First-principles data

With HSE06 hybrid DFT, we obtain for the Sc_Nb defect in Zr₄NbAu₃ (P4/mmm) (1/4 substitution) (remark: doubtful: it relaxed to a cell whose proportions differ from the given one's by over 8%) a density of states within about 0.4 eV of the Fermi energy of 0.807 states/eV per atom.

Calculations on VSnO4 (Cmmm) with vdW-DF2 yield a bulk modulus K of 183 GPa.

With HSE06 hybrid DFT, we obtain for the Ba_K defect in KInH (R-3m) (1/8 substitution) (remark: doubtful: it includes the strain energy of another functional's geometry) an energy of substitution of -0.18 eV.

With DFT (PBEsol), we obtain for a neutral Co vacancy (site 2 of 5) in Co5NiAg2 (Cm) (24-atom cell) a density of states within about 0.4 eV of the Fermi energy of 1.086 states/eV per atom, a spin polarization ratio near the Fermi energy of -68.84 %, a total spin magnetic moment of the cell of 25.25 μ_B and a highest spin magnetic moment among all atomic sites of 1.762 μ_B.

Calculations on NbAl₄ (Cm) with SevenNet-l3i5 (machine-learned potential) yield a G_Hill of 26.70 GPa, a Hill Young's modulus EH of 73.10 GPa, a maximum zone-centre phonon frequency ω_max of the modelled cell of 355.8 1/cm, a Poisson's ratio (Voigt–Reuss–Hill average) of 0.369, an aggregate compressional wave velocity VP of 5.720 km/s and a speed of sound (shear waves, polycrystal) of 2.607 km/s.

Calculations on Sr₂ScAgTe₄ (P2/m) with DFT (PBEsol) yield a formation energy of -1.15 eV per atom.

Calculations on a slab model of the (001) surface of MnAl₂Ge (around 8 Å in thickness, indices relative to the ordered structure's axes) with PBEsol+SOC yield a net magnetization of 0.06 μ_B/atom.

Calculations on the Na₃LiWO₅(110) surface (P-1) (8.7 Å slab) with WC yield a calculated band gap Eg of 3.55 eV.

Calculations on the (11-20) surface of Nb3WC4 (R-3m) (4.7 Å film) with HSE06 hybrid DFT yield an E_vac − EF of 4.13 eV.

Calculations on the MgTaRh₂(110) surface (P4/mmm) (8.6 Å slab) with r2SCAN meta-GGA yield a density of states within about 0.2 eV of the Fermi energy of 0.547 states/eV per atom.

Calculations on the ordered Ga₀.₂Al₀.₈As₀.₂Sb₀.₈(100) surface (Imm2) (8.6 Å slab) with HSEsol yield a calculated band gap Eg of 1.36 eV.

Calculations on a vanadium-for-germanium substitution in Ag₂ZnGeTe₄ (I-4) (1/4 substitution) with r²SCAN+rVV10 yield a total spin magnetic moment of the cell of 1 μ_B and a highest spin magnetic moment among all atomic sites of 1.696 μ_B.